First-principles data

Q: What does an optimally tuned hybrid (PBE-based) give for orthorhombic GaZnON (Pmc21)?
A: The tuned fraction of short-range exact exchange is 22.8 % and the mean-square spread of the Wannier orbital chosen for optimal tuning is 1.47 Å².

Task: estimate the an optimally tuned hybrid (PBE-based) result for Cu2MgSiTe3S (Cm).
Answer: tuned fraction of short-range exact exchange 32.6 % and mean-square spread of the Wannier orbital chosen for optimal tuning 3.08 Å²

Q: What does an optimally tuned hybrid (PBE-based) give for trigonal ordered AgIn0.5Al0.5O2 (P-3m1)?
A: The tuned fraction of short-range exact exchange is 34.3 % and the mean-square spread of the Wannier orbital chosen for optimal tuning is 0.90 Å².

Q: What does an optimally tuned hybrid (PBE-based) give for orthorhombic AlNa3As2 (Ibam)?
A: The tuned fraction of short-range exact exchange is 31.9 % and the mean-square spread of the Wannier orbital chosen for optimal tuning is 3.32 Å².

Q: What does an optimally tuned hybrid (PBE-based) give for orthorhombic SnSe (Pnma)?
A: The tuned fraction of short-range exact exchange is 24.2 % and the mean-square spread of the Wannier orbital chosen for optimal tuning is 5.45 Å².

Task: estimate the an optimally tuned hybrid (PBE-based) result for tetragonal ZnLiCsTe2 (I-4m2).
Answer: tuned fraction of short-range exact exchange 34.4 % and mean-square spread of the Wannier orbital chosen for optimal tuning 3.28 Å²

Task: estimate the an optimally tuned hybrid (PBE-based) result for alpha-GaAgO2 (R-3m).
Answer: tuned fraction of short-range exact exchange 32.2 % and mean-square spread of the Wannier orbital chosen for optimal tuning 1.01 Å²

Task: estimate the an optimally tuned hybrid (PBE-based) result for cubic SnZr3O8 (P-43m).
Answer: tuned fraction of short-range exact exchange 23.1 % and mean-square spread of the Wannier orbital chosen for optimal tuning 1.61 Å²

Q: What does an optimally tuned hybrid (PBE-based) give for LaCuSe2 (P21/c)?
A: The tuned fraction of short-range exact exchange is 31.8 % and the mean-square spread of the Wannier orbital chosen for optimal tuning is 2.83 Å².

Q: What does an optimally tuned hybrid (PBE-based) give for CaCu2O2 (Pnma)?
A: The tuned fraction of short-range exact exchange is 27.7 % and the mean-square spread of the Wannier orbital chosen for optimal tuning is 0.90 Å².

Q: What does an optimally tuned hybrid (PBE-based) give for trigonal SrSiTeO6 (P312)?
A: The tuned fraction of short-range exact exchange is 28.9 % and the mean-square spread of the Wannier orbital chosen for optimal tuning is 0.91 Å².

Task: estimate the an optimally tuned hybrid (PBE-based) result for chalcopyrite CuAlS2 (I-42d).
Answer: tuned fraction of short-range exact exchange 25.9 % and mean-square spread of the Wannier orbital chosen for optimal tuning 3.02 Å²

Task: estimate the an optimally tuned hybrid (PBE-based) result for tetragonal ZnSb2O6 (P42/mnm).
Answer: tuned fraction of short-range exact exchange 25.9 % and mean-square spread of the Wannier orbital chosen for optimal tuning 0.82 Å²

Task: estimate the an optimally tuned hybrid (PBE-based) result for trigonal ordered Ga0.5Al0.5N (P3m1).
Answer: tuned fraction of short-range exact exchange 28.2 % and mean-square spread of the Wannier orbital chosen for optimal tuning 1.32 Å²

Task: estimate the an optimally tuned hybrid (PBE-based) result for monoclinic InMg2AgSe4 (Cm).
Answer: tuned fraction of short-range exact exchange 33.2 % and mean-square spread of the Wannier orbital chosen for optimal tuning 2.39 Å²

Q: What does an optimally tuned hybrid (PBE-based) give for rhombohedral ZnYPO (R-3m)?
A: The tuned fraction of short-range exact exchange is 21.9 % and the mean-square spread of the Wannier orbital chosen for optimal tuning is 3.91 Å².

Task: estimate the an optimally tuned hybrid (PBE-based) result for orthorhombic MoMg3N4 (Pmn21).
Answer: tuned fraction of short-range exact exchange 18.1 % and mean-square spread of the Wannier orbital chosen for optimal tuning 1.67 Å²

Q: What does an optimally tuned hybrid (PBE-based) give for trigonal Mg2BaP2 (P-3m1)?
A: The tuned fraction of short-range exact exchange is 25.9 % and the mean-square spread of the Wannier orbital chosen for optimal tuning is 3.30 Å².

Q: What does an optimally tuned hybrid (PBE-based) give for monoclinic CsH2PO3 (P21/c)?
A: The tuned fraction of short-range exact exchange is 36.3 % and the mean-square spread of the Wannier orbital chosen for optimal tuning is 0.98 Å².

Task: estimate the an optimally tuned hybrid (PBE-based) result for GeSi2O6 (C2).
Answer: tuned fraction of short-range exact exchange 35.0 % and mean-square spread of the Wannier orbital chosen for optimal tuning 1.43 Å²

Q: What does an optimally tuned hybrid (PBE-based) give for hexagonal CuY3GeSe7 (P63)?
A: The tuned fraction of short-range exact exchange is 29.7 % and the mean-square spread of the Wannier orbital chosen for optimal tuning is 2.82 Å².

Q: What does an optimally tuned hybrid (PBE-based) give for NaGeTe2 (P-1)?
A: The tuned fraction of short-range exact exchange is 37.5 % and the mean-square spread of the Wannier orbital chosen for optimal tuning is 2.92 Å².

Task: estimate the an optimally tuned hybrid (PBE-based) result for chalcopyrite GaAgSe2 (I-42d).
Answer: tuned fraction of short-range exact exchange 30.8 % and mean-square spread of the Wannier orbital chosen for optimal tuning 2.45 Å²

Task: estimate the an optimally tuned hybrid (PBE-based) result for hexagonal SrSeHI (P63mc).
Answer: tuned fraction of short-range exact exchange 43.7 % and mean-square spread of the Wannier orbital chosen for optimal tuning 2.31 Å²

Task: estimate the an optimally tuned hybrid (PBE-based) result for rhombohedral ordered Ba0.5Sr0.5O (R-3m).
Answer: tuned fraction of short-range exact exchange 25.0 % and mean-square spread of the Wannier orbital chosen for optimal tuning 1.51 Å²

Q: What does an optimally tuned hybrid (PBE-based) give for hexagonal GeS2 (P63mc)?
A: The tuned fraction of short-range exact exchange is 20.1 % and the mean-square spread of the Wannier orbital chosen for optimal tuning is 2.37 Å².

Task: estimate the an optimally tuned hybrid (PBE-based) result for chalcopyrite CuGaTe2 (I-42d).
Answer: tuned fraction of short-range exact exchange 27.6 % and mean-square spread of the Wannier orbital chosen for optimal tuning 7.41 Å²

Q: What does an optimally tuned hybrid (PBE-based) give for chalcopyrite CuBS2?
A: The tuned fraction of short-range exact exchange is 24.4 % and the mean-square spread of the Wannier orbital chosen for optimal tuning is 3.65 Å².

Q: What does an optimally tuned hybrid (PBE-based) give for tetragonal NbO5P (P4/n)?
A: The tuned fraction of short-range exact exchange is 23.4 % and the mean-square spread of the Wannier orbital chosen for optimal tuning is 1.10 Å².

Task: estimate the an optimally tuned hybrid (PBE-based) result for CaAuO2 (C2/m).
Answer: tuned fraction of short-range exact exchange 32.0 % and mean-square spread of the Wannier orbital chosen for optimal tuning 2.13 Å²

Q: What does an optimally tuned hybrid (PBE-based) give for monoclinic AuBaO2 (C2/m)?
A: The tuned fraction of short-range exact exchange is 21.4 % and the mean-square spread of the Wannier orbital chosen for optimal tuning is 1.49 Å².

Q: What does an optimally tuned hybrid (PBE-based) give for tetragonal Ag9K3Sb4S12 (I-4)?
A: The tuned fraction of short-range exact exchange is 24.9 % and the mean-square spread of the Wannier orbital chosen for optimal tuning is 2.22 Å².